{"formula": "Ba2Ag5Al5", "sg": "Pmmm", "xc": "DFT (r2SCAN)", "unscreened intraband plasma energy [eV]": 4.45, "minimum unscreened plasma energy over polarizations [eV]": 3.42, "position of the lowest plasmon resonance [eV]": 10.66, "plasmonic FOM (−Re ε/Im ε) at 633 nm": 0.29, "solar absorptance at zero transmittance [%]": 37, "T_vis of a 10 nm film [%]": 24}
{"formula": "Ba2Zr6BCl17", "sg": "I4/m", "xc": "r2SCAN+rVV10 shifted to the HSE06 gap", "calculated absorption onset relative to the band gap [eV]": 0.04, "direct absorption onset at α = 10 μm⁻¹ [eV]": 1.94, "direct absorption coefficient at 589 nm [per μm]": 1.5, "ideal solar cell efficiency for a 0.5 μm thick absorber with direct absorption only [%]": 16.2}
{"formula": "RbCuMnSe2", "sg": "I-4m2", "xc": "DFT (r2SCAN)", "average QTAIM charge of Rb [e]": 0.81, "average QTAIM charge of Cu [e]": 0.31, "average QTAIM charge of Mn [e]": 1.04, "average QTAIM charge of Se [e]": -1.08}
{"formula": "Pa(PO4)F2", "sg": "Pmmn", "xc": "r2SCAN+rVV10", "VB effective density of states at 300 K [cm^-3]": 1.4e+21, "valence-band separation Ev1 − Ev2 [eV]": 0.00}
{"formula": "KEuP4O12", "sg": "P21/c", "xc": "r2SCAN shifted to the HSE06 gap", "direct absorption onset at α = 1 μm⁻¹ [eV]": 3.73, "calculated absorption onset relative to the band gap [eV]": 0.00, "direct absorption onset at α = 10 μm⁻¹ [eV]": 9.82, "direct absorption coefficient at 589 nm [per μm]": 0.00, "ideal solar cell efficiency for a 0.5 μm thick absorber with direct absorption only [%]": 0.4}
{"formula": "BaAu4Bi2", "sg": "I4/mmm", "xc": "r2SCAN+rVV10", "atomic volume [Å³ per atom]": 24.9}
{"formula": "Zn5Ga", "sg": "Cmmm", "xc": "DFT (r2SCAN)", "hyperbolic bandwidth [eV]": 0.00, "average imaginary part of the interband relative permittivity (800–2500 nm)": 36}
{"formula": "Ca2HgPb", "sg": "Fm-3m", "xc": "DFT (r2SCAN)", "formation energy per atom [eV/atom]": -0.71}
{"formula": "C22H24Cd2N10O12S2", "sg": "P-1", "xc": "r2SCAN+rVV10", "elastic constant C44 [GPa]": 7.6, "elastic constant C55 [GPa]": 3.8, "elastic constant C66 [GPa]": 9.6, "elastic constant C14 [GPa]": 0.2, "elastic constant C15 [GPa]": -0.8, "elastic constant C16 [GPa]": -1.8}
{"formula": "Tl3Mg2USe6", "sg": "C2/m", "xc": "r2SCAN+rVV10", "spacing between the uppermost valence band and the next one of like spin [eV]": 0.14}
{"formula": "La4Sb2N2S", "sg": "C2/m", "xc": "r2SCAN+rVV10", "formation energy per atom [eV/atom]": -1.68}
{"formula": "CaNiCN", "sg": "P4/nmm", "xc": "DFT (r2SCAN)", "shear modulus of elasticity [GPa]": 77.7, "elastic modulus [GPa]": 200, "ν": 0.29, "density [g/cm^3]": 4.71, "K [GPa]": 155, "A^U": 1.4}